First-principles data

Co2Al2SnSi (Imma, no. 74)
functional: MACE-MPA-0 (machine-learned potential)
remark: without LO-TO splitting
highest Γ-point phonon frequency: 370 cm⁻¹